* Mo in place of one Co atom 0.9 Å below the Co/Si-terminated CoSi(100) surface: RPBE on rescaled rev-vdW-DF2 geometries (remark: the same calculation in rev-vdW-DF2 missed its lab check on pure metals) energy of the impurity at this site relative to the same kind of site 4.3 Å deep (negative means more stable here) -0.78 eV
* free pair of neutral helium and rhodium atoms, zero of energy at infinitely separated atoms, lowest electronic state obtained: scalar-relativistic ωB97M-V (remark: not checked against measurements) potential energy of interaction with the atoms 1.3 Å apart 2.694 eV, potential energy of interaction with the atoms 1.4 Å apart 1.420 eV, potential energy of interaction with the atoms 1.5 Å apart 0.691 eV, potential energy of interaction with the atoms 1.6 Å apart 0.288 eV, potential energy of interaction with the atoms 1.8 Å apart -0.025 eV, potential energy of interaction with the atoms 2 Å apart -0.077 eV
* clean Ru(0001) surface, C atom (in CH3; bonded to 3 H, and to 3 Ru of the surface; one of 2 alike) of reacted InMe3 (split into CH3In (on Ru) and 2 × CH3 (on Ru)), adsorbed at an areal density of 0.99/nm²: r²SCAN+rVV10 (remark: other products may be lower) minimum C–H bond length 1.11 angstrom, maximum bond distance r_max(C–H) 1.12 angstrom, d(C–Ru_surf) 2.29 angstrom, height along the surface normal, measured from the adsorbate-free slab's topmost heavy atom 1.7 angstrom
* gas-phase bond fission of BF2Br yielding BF2 + Br: PBE0-D3(BJ)//ωB97X-D3(BJ) (remark: not checked against measurements) bond dissociation energy at 0 K 4.35 eV
* tetragonal P42/nmc Hf0.5Zr0.5O2 co-doped with Ta on 6.25% of cation sites and N on 3.12% of anion sites, relaxed lattice parameters and positions (zero stress), one Hf15Zr15Ta2O62N2 SQS, no configurational averaging: r²SCAN+rVV10 average Bader charge per Ta atom 2.90 e, average Bader charge per Hf atom 2.73 e, average Bader charge per Zr atom 2.69 e, average Bader charge per O atom -1.35 e, average Bader charge per N atom -1.65 e
* free pair of neutral boron and mercury atoms, lowest state identified, spin-unrestricted SCF: scalar-relativistic r²SCAN spin-squared expectation value ⟨S²⟩ at 1.8 Å 0.76, spin-squared expectation value ⟨S²⟩ at 2 Å 0.76, spin-squared expectation value ⟨S²⟩ at 2.2 Å 0.76
* amorphous In-Ga-O with In:Ga = 3:1, O atom (bonded to 3 In; 3.63 Å from the defect) at an O vacancy holding one H (charge -1; as H on metal; the missing O was bonded to 3 In and 1 Ga; nearest metals In at 2.0 Å, Ga at 2.1 Å, In at 2.5 Å, In at 3.3 Å and In at 3.6 Å): HSE06 on r²SCAN geometries (remark: such values missed their lab check; a learned potential made the glass; it may ionize in a larger cell; metals trap two of the electrons, and in HSE06 such forms are almost never as stable as charge +1; includes a lasting rearrangement of the glass) ¹⁷O quadrupole coupling constant (C_Q) 5.32 MHz
* amorphous In-Zn-O with In:Zn = 1:1, O atom (bonded to 4 Zn at 1.88 to 1.99 Å), pristine, quenched model 3: r2SCAN (remark: such values missed their lab check; a learned potential made the glass) ¹⁷O quadrupole coupling constant (C_Q) 1.63 MHz, EFG asymmetry parameter η 0.08
* alpha-quartz SiO2 (P3221), Pb on Si's site, net spin 1 μB at charge -1 and 0 μB at charge -2: HSE06 (remark: such values missed their lab check) E_rel (q = -1, from the q = -2 geometry) 1.89 eV, E_rel (q = -2, from the q = -1 geometry) 1.78 eV
* aqueous cleavage of the Si-O bond of Si(OH)2-O in the ring Si(OH)2O(Si(OH)2O) (a cluster model of strained SiO2) by water, associative reaction in pure water with 3 more waters included explicitly: B3LYP-D4/C-PCM (remark: this method missed its lab check) free energy difference at 25 °C between the two points that fix the ωB97M-V barrier (upper minus lower) 19.8 kJ/mol
* freestanding (010)-oriented HfO2 thin film 8 cation layers thick, cut from the ferroelectric orthorhombic Pca2_1 phase, top and bottom surfaces each losing 2 O per 26 Å² cell and gaining 2 F per O lost, polar direction c: one-shot HSE06 on r²SCAN+rVV10 orbitals and geometries (remark: this method missed its lab check; the k-mesh can miss a band edge) average bulk-referenced IP of the two surfaces 8.50 eV
* free pair of neutral sulfur and arsenic atoms, zero of energy at infinitely separated atoms, lowest electronic state obtained: scalar-relativistic PBE0 (remark: not checked against measurements) potential energy of interaction with the atoms 1.8 Å apart -3.056 eV, potential energy of interaction with the atoms 2 Å apart -3.924 eV
* gaseous RuI3⁻, quintet, anion of: ruthenium triiodide: B2GP-PLYP-D3(BJ)//ωB97X-D3(BJ) electronic energy of the triplet state with respect to the quintet state 0.49 eV
* Si(110) with adsorbed H covering the rest of the surface, band of the bend of H bonded to Ge and Si (mixed with the bend of SiH bonded to three Si; the lower in wavenumber of 2 such; one mode per cell) at the reacting site after the step GeH3* → GeH* + H2(g) (at two bonded surface atoms (Si-GeH3 and Si-H)), lateral cell size 1.3 nm²: r²SCAN+rVV10 (remark: the product may have lower forms) harmonic wavenumber 644 1/cm, ω_harm (D in place of H) 470 1/cm
* 4H-CSi (P6_3mc, #186), Mn substituting for Si, 4H polytype, charge -1, spin 2, on the quasi-cubic site of Si, about Cs symmetry, nucleus: Mn with 4 C at 2.01 to 2.04 Å, part of the defect and with the most spin: DD-PBE0 on HSE06 geometries (remark: not checked against measurements) ⁵⁵Mn quadrupole coupling constant C_Q 85.0 MHz
* aqueous cleavage of the Si-C bond of Si(OH)3-CH2SiH3 (a cluster model of SiC or SiCO) by HF with H3O⁺, 3 further explicit waters, etchant at 1 mol/L, its parts already together, dissociative path: ωB97M-V/C-PCM//B3LYP-D4 (remark: this method missed its lab check; no saddle was found, so a constrained structure stands in for it; in ωB97M-V/SMD it lies below a neighboring minimum, so is no barrier from that side) ΔG‡(TS3) relative to separated reactants (Si–F formation + 2 H transfers, 25 °C) 104.6 kJ/mol
* thermal ALD cycle IrH(PF3)4 → purge → Al(CH3)3 → purge → H2 → purge for IrAl on the Al/Ir-terminated (110) surface of IrAl, doses: 10 Pa for 2 s then 100 Pa for 10 s then 100 Pa for 10 s, with 5 s purges: a mean-field microkinetic model on optB88-vdW//rev-vdW-DF2 (worse than guessing on published processes) (remark: this model missed its lab check; growth from the precursor alone may be false; the cycles deposit an excess of the co-reactant's metal, with solid AlP favoured) net Al growth per cycle at 400 °C 3.7 atoms/nm², net Ir growth per cycle at 400 °C 0.00 atoms/nm²
* the reaction MoO2(acac)2(g) + CH3CH2OH(g) → Mo(s) + 5 CH2CHOH(g) + 2 CO(g), acac: acetylacetonate: rev-vdW-DF2 (remark: this method missed its lab check, putting depositions too far uphill) ZPE-uncorrected reaction energy (electronic energies only) 8.32 eV, reaction Gibbs energy at 200 °C with all gaseous species at partial pressures of 1 bar 4.02 eV, reaction Gibbs energy at 300 °C with all gaseous species at partial pressures of 1 bar 3.20 eV, reaction Gibbs energy at 400 °C with all gaseous species at partial pressures of 1 bar 2.39 eV
* Al(CH3)Cl2/NiAl(110) with mixed Al/Ni termination: r²SCAN+rVV10//rev-vdW-DF2 (remark: the same calculation in rev-vdW-DF2 missed its lab check on binding energies) harmonic-oscillator adsorption free energy at 10 Pa, 200 °C -0.37 eV, harmonic-oscillator adsorption free energy at 10 Pa, 300 °C -0.11 eV, harmonic-oscillator adsorption free energy at 10 Pa, 400 °C 0.15 eV
* AlH(CH3)2Br* → AlH(CH3)2* + Br* on the Al-terminated Al3Ti(110) surface: r²SCAN+rVV10//rev-vdW-DF2 (remark: the same calculation in rev-vdW-DF2 missed its lab check) forward barrier E_a,fwd, referenced to the adsorbed reactant 0.20 eV
* a shorted capacitor of wurtzite Ga0.67Sc0.33N (0001) between N-ended WN(0001) electrodes, 8 cation planes thick, ordered alloy with zigzag chains of the rarer cation, NiAs-type WN strained to fit the film, abrupt single-domain model: PBEsol with a finer k-mesh on r²SCAN+rVV10 geometries (remark: the same calculation in HSE06 missed its lab check; an electrode reconstructed) φ_Bn at the interface where P points from the electrode into the film 2.57 eV, E_C − E_F at the interface that the polarisation points towards 2.13 eV, hole injection barrier at the electrode from which the polarization points away 0.44 eV, hole Schottky barrier height with polarization pointing toward the interface 0.88 eV
* the gas-phase reaction Hf(CH3)2Cp2 + Si(OH)(OSiH3)3 → Hf(CH3)Cp2(OH) + Si(CH3)(OSiH3)3, second reactant: a molecular model of a lone silanol; surface modeled: silica: transition-state theory with Eckart tunneling on r²SCAN-D4//ωB97X-D3(BJ) (remark: not checked against measurements) log10 of the bimolecular rate constant in cm³/(molecule·s) at 100 °C (high-pressure limit) -28.1, log10 of the bimolecular rate constant in cm³/(molecule·s) at 200 °C (high-pressure limit) -26.3, log10 of the bimolecular rate constant in cm³/(molecule·s) at 300 °C (high-pressure limit) -25.0, log10 of the bimolecular rate constant in cm³/(molecule·s) at 400 °C (high-pressure limit) -24.1
* gaseous HfH(vinyl)2, name: hydridodivinylhafnium: ωB97M-V//ωB97X-D3(BJ) (remark: not checked against measurements) ionization energy (adiabatic) 6.12 eV
* wurtzite OZn (P6_3mc, #186), Ru substituting for Zn, charge +3, spin 1/2, about Cs symmetry, nucleus: Zn with 4 O at 1.96 to 2.08 Å, 3.42 Å from the atom with the most spin: PBEsol on HSE06 geometries (remark: the isotropic part lacks core polarization) a_iso(⁶⁷Zn) 7.10 MHz, axial component (A∥ − A_iso)/2 of the ⁶⁷Zn hyperfine tensor 1.26 MHz
* amorphous Si3N4 with 4.3×10¹⁴ cm⁻² NH2 and 4.3×10¹⁴ cm⁻² NH, (3-aminopropyl)triethoxysilane adsorbed, lateral cell area: 1.16 nm²: transition-state theory on optB88-vdW//r²SCAN+rVV10 (remark: not checked against measurements; crowded by its periodic images; one patch of a glass that a learned potential made; the slab has a lower form) molecular desorption activation energy from the local Arrhenius slope at 250 °C 1.43 eV, log10 of the molecular desorption rate constant in s⁻¹ at 150 °C 3.6, log10 of the molecular desorption rate constant in s⁻¹ at 250 °C 6.9, log10 of the molecular desorption rate constant in s⁻¹ at 350 °C 9.1, log10 of the molecular desorption rate constant in s⁻¹ at 450 °C 10.7
* anatase TiO2 supercell of 8 formula units with 4 Ti replaced by Al and 2 O vacancies, most stable configuration found, fully relaxed cell, P1 symmetry, ideal anatase axes with a ≤ b: PBEsol on r²SCAN+rVV10 geometries (remark: this method missed its lab check; the anatase cell is probably only metastable; the anatase cell is partly reconstructed) optical relative permittivity parallel to a 4.12, b-axis optical permittivity 4.19, c-axis electronic dielectric constant 4.63
* the gas-phase reaction Al(NMe2)3 → AlH(NMe2)2 + MeN=CH2: r²SCAN-D4//PBE0-D3(BJ) (remark: not checked against measurements; the saddle lies below the separated products) enthalpy of activation at 298 K (one step) 165.7 kJ/mol
* wurtzite GaN (P63mc), Sb on N's site, in its lowest form at each charge: DD-r²SCAN (remark: the spin is unsure; not checked against measurements) lowest principal value of the elastic dipole tensor for q = +2, E_F = E_VBM (positive = expansive) 28.9 eV, elastic dipole P_mid (intermediate eigenvalue, positive for outward expansion of the crystal), charge +2, E_F = VBM 28.9 eV, P_max(q = +2, E_F = E_VBM), largest eigenvalue of the elastic dipole tensor (positive = expansion) 32.7 eV
* wurtzite GaN co-doped with Sr (4.17% of cation sites) and Sn (4.17% of cation sites), relaxed lattice parameters and positions (zero stress), one Ga44Sr2Sn2N48 SQS, no configurational averaging: HSE06 (remark: the same calculation in r2SCAN+rVV10 missed its lab check) high-frequency dielectric constant perpendicular to the c axis 5.24, optical dielectric constant along the c-axis 5.37
* amorphous multicomponent oxide with In, Ga and Zn cations in a mole ratio of 3:1:1, H atom (neighbours Ga at 1.58 Å (which has 3 O), In at 2.23 Å (4 O); nearest O at 2.29 and 2.47 Å) at an O vacancy holding one H (charge 0; as H on metal; the missing O was bonded to 2 In, 1 Ga and 1 Zn; nearest metals In at 2.0 Å, In at 2.1 Å, In at 2.5 Å, Zn at 2.6 Å and Ga at 3.2 Å): r2SCAN (remark: not checked against measurements; a learned potential made the glass; this form is never the stable one in HSE06) isotropic part of the ¹H hyperfine tensor 51.4 MHz, smallest-magnitude principal value of the ¹H hyperfine tensor 49.6 MHz, ¹H hyperfine interaction along the principal axis of second-strongest coupling 51.3 MHz, ¹H A-tensor principal value (largest by absolute value) 53.3 MHz
* gas-phase electron-impact dissociative ionization SiHCl2I + e⁻ → H⁺ + SiCl2I + 2e⁻: PBE0-D3(BJ)//ωB97X-D3(BJ) (remark: not checked against measurements) 0 K thermochemical threshold energy 17.18 eV
* gas-phase reaction Hf(CH3CH2NCH3)4 + SiH3OH → Hf(CH3CH2NCH3)3(OSiH3) + CH3CH2NHCH3, second reactant: a molecular model of a lone silanol, in its smallest model; surface modeled: silica: PBE0-D3(BJ)//ωB97X-D3(BJ) (remark: not checked against measurements) enthalpy change from reactants to products at 298 K -102.1 kJ/mol